DFT results

Formula	Theory	Result
Ga for Si in plane 1 (site 1, with 2 Ge and 2 Si as neighbours) at a contact of amorphous Ti0.50(Si,Ge)0.50 on Si0.5Ge0.5, sample 13	a tunnelling model on HSE06 + SOC	log10 of the specific contact resistivity in Ω·cm² -8.94
O2 on O-covered Ir(111) (θO = 1/2 ML)	PET-MAD (a learned potential)	barrier to O2 dissociation 0.00 eV; O2 dissociative adsorption energy E_ads -3.38 eV
oxygen adsorbed on +2%-strained Ag(111) with a subsurface Au layer	the mean of r2SCAN and BEEF-vdW	adsorption energy of oxygen at a coverage of 1/4 ML -0.549 eV; out-of-plane O vibration frequency at 1/4 monolayer 348 cm^-1; ΔE for exchanging the top two layers in the presence of oxygen 0.11 eV atom⁻¹
O adsorbed on monolayer Ni on Cu/Fe(110) under -4.9% strain	r2SCAN	adsorption energy of oxygen at a coverage of 1/4 ML -2.80 eV; differential O adsorption energy from 1/4 to 1/2 ML -1.33 eV; differential adsorption energy of oxygen on going from 1/2 to 1 monolayer 0.191 eV; out-of-plane O vibration frequency at 1/4 monolayer 431 cm^-1